DFT results

[optB86b-vdW] InGa2Al3Te6, nanosheet (remark: doubtful: it includes the strain energy of another functional's geometry): mixing enthalpy ΔH_mix with respect to GaAlTe2 and InAlTe2 in the same 2D structure = 0.123 meV atom⁻¹